DFT results

With r2SCAN+rVV10, we obtain for a hexagonal hafnium (0001)/trigonal BaMg2Sb2 (0001) stack a shortest film–substrate distance of 2.85 angstrom and an interfacial dipole energy of 1.40 eV.

Calculations on Pm-3n Nb3Sn(100) on I-42d CaGeN2(001) with r2SCAN+rVV10 yield a shortest film–substrate distance of 2.04 angstrom and an interfacial dipole energy of 0.874 eV.

With r2SCAN+rVV10, we obtain for a cubic niobium nitride (100)/tetragonal praseodymium oxychloride (001) stack a shortest film–substrate distance of 2.99 angstrom and an interfacial dipole energy of 0.0332 eV.

Calculations on a cubic platinum (100)/cubic thallium chloride (100) stack with r2SCAN+rVV10 yield a shortest film–substrate distance of 2.77 angstrom and an interfacial dipole energy of 1.90 eV.

Calculations on a cubic indium monotelluride (110)/orthorhombic potassium aurate (011) stack with r2SCAN+rVV10 yield a shortest film–substrate distance of 2.31 angstrom and an interfacial dipole energy of 0.799 eV.

With r2SCAN+rVV10, we obtain for a hexagonal zirconium (10-11)/orthorhombic iron diselenide (001) stack a shortest film–substrate distance of 2.42 angstrom and an interfacial dipole energy of -0.818 eV.

Calculations on a cubic silver (110)/tetragonal HgCdTe2 (100) [zincblende (110)] stack, coincidence cell 2 with r2SCAN+rVV10 yield a shortest film–substrate distance of 2.69 angstrom and an interfacial dipole energy of -0.572 eV.

Calculations on a cubic platinum (100)/tetragonal silver gallium selenide (110) stack with r2SCAN+rVV10 yield a shortest film–substrate distance of 2.42 angstrom and an interfacial dipole energy of 1.07 eV.

Calculations on a cubic lanthanum monotelluride (100)/orthorhombic Si2CN4 (100) stack with r2SCAN+rVV10 yield a shortest film–substrate distance of 2.32 angstrom and an interfacial dipole energy of -1.49 eV.

Calculations on a monoclinic calcium orthovanadate (100)/trigonal silica (10-10) stack with r2SCAN+rVV10 yield a shortest film–substrate distance of 1.62 angstrom.

Calculations on a hexagonal Zr3Al3C5 (0001)/cubic scandium fluoride (100) stack with r2SCAN+rVV10 yield a shortest film–substrate distance of 1.73 angstrom and an interfacial dipole energy of -2.13 eV.

Calculations on a hexagonal rhenium (0001)/orthorhombic barium germanate (001) stack with r2SCAN+rVV10 yield a shortest film–substrate distance of 2.31 angstrom and an interfacial dipole energy of 3.71 eV.

Calculations on a cubic silver (100)/orthorhombic Na2PtO2 (011) stack, coincidence cell 4 with r2SCAN+rVV10 yield a shortest film–substrate distance of 2.69 angstrom and an interfacial dipole energy of 2.11 eV.

Calculations on a cubic Ti3AlN (100)/cubic magnesium oxide (100) stack with r2SCAN+rVV10 yield a shortest film–substrate distance of 2.08 angstrom and an interfacial dipole energy of 2.03 eV.

Calculations on a hexagonal molybdenum mononitride (10-10)/rhombohedral NaHoS2 (10-14) stack with r2SCAN+rVV10 yield a shortest film–substrate distance of 2.38 angstrom and an interfacial dipole energy of 1.02 eV.

With r2SCAN+rVV10, we obtain for a cubic titanium carbide (100)/tetragonal scandium vanadate (110) stack a shortest film–substrate distance of 1.79 angstrom and an interfacial dipole energy of -0.446 eV.

With r2SCAN+rVV10, we obtain for a cubic CoGa (110)/cubic boron phosphide (110) stack a shortest film–substrate distance of 2.13 angstrom and an interfacial dipole energy of -0.239 eV.

With r2SCAN+rVV10, we obtain for a cubic ZrIr3 (100)/cubic carbon (100) stack, coincidence cell 2 a shortest film–substrate distance of 1.92 angstrom.

Calculations on a cubic actinium dihydride (110)/trigonal MgAl2C2 (0001) stack with r2SCAN+rVV10 yield a shortest film–substrate distance of 1.86 angstrom and an interfacial dipole energy of -1.15 eV.

With r2SCAN+rVV10, we obtain for a tetragonal dititanium nitride (210)/rhombohedral copper aluminum oxide (01-12) stack a shortest film–substrate distance of 2.03 angstrom and an interfacial dipole energy of 0.232 eV.

With r2SCAN+rVV10, we obtain for a cubic niobium (100)/tetragonal zinc thiogallate (100) stack a shortest film–substrate distance of 2.39 angstrom and an interfacial dipole energy of -2.15 eV.

With r2SCAN+rVV10, we obtain for P63/mmc Ti2AlC(0001) on Fm-3m K2Pt(111) a shortest film–substrate distance of 2.64 angstrom and an interfacial dipole energy of 2.83 eV.

With r2SCAN+rVV10, we obtain for a tetragonal chromium dioxide (100)/cubic calcium sulfide (100) stack a shortest film–substrate distance of 2.32 angstrom and an interfacial dipole energy of 1.49 eV.

Calculations on a hexagonal lanthanum (0001)/tetragonal zinc germanium phosphide (110) stack with r2SCAN+rVV10 yield a shortest film–substrate distance of 2.87 angstrom and an interfacial dipole energy of -1.14 eV.

With r2SCAN+rVV10, we obtain for a tetragonal pentatantalum trisilicide (110)/trigonal lanthanum oxide (0001) stack a shortest film–substrate distance of 1.96 angstrom and an interfacial dipole energy of 1.42 eV.

Calculations on a cubic copper (100)/cubic magnesium selenide (100) stack with r2SCAN+rVV10 yield a shortest film–substrate distance of 2.48 angstrom and an interfacial dipole energy of 1.10 eV.

With r2SCAN+rVV10, we obtain for a tetragonal iron platinum (001)/cubic cadmium sulfide (100) stack a shortest film–substrate distance of 2.31 angstrom and an interfacial dipole energy of -1.67 eV.

Calculations on a cubic niobium-germanium (100)/tetragonal tellurium dioxide (100) stack with r2SCAN+rVV10 yield a shortest film–substrate distance of 1.84 angstrom and an interfacial dipole energy of 0.166 eV.

Calculations on a hexagonal AuSn (10-11)/cubic lead telluride (100) stack with r2SCAN+rVV10 yield a shortest film–substrate distance of 2.72 angstrom and an interfacial dipole energy of 0.547 eV.

Calculations on a hexagonal titanium silicon carbide (0001)/orthorhombic barium carbonate (100) stack with r2SCAN+rVV10 yield a shortest film–substrate distance of 2.02 angstrom and an interfacial dipole energy of 2.26 eV.

Calculations on a tetragonal V8N (110)/cubic potassium magnesium hydride (110) stack with r2SCAN+rVV10 yield a shortest film–substrate distance of 1.81 angstrom and an interfacial dipole energy of 1.16 eV.

With r2SCAN+rVV10, we obtain for a hexagonal terbium (0001)/rhombohedral Ba3Nb2O8 (0001) stack a shortest film–substrate distance of 2.23 angstrom and an interfacial dipole energy of 2.61 eV.